{"formula": "calcium copper germanide CaCuGe", "sg": "No. 187", "xc": "G0W0@r2SCAN", "hot-electron lifetime at 2 eV (G0W0) [fs]": 6.6, "electron IMFP at 2 eV (G0W0) [nm]": 4.0, "electron IMFP at 5 eV (G0W0) [nm]": 1.0, "quasihole lifetime at 2 eV from one-shot GW [fs]": 3.7, "hole IMFP at 2 eV (G0W0) [nm]": 2.2}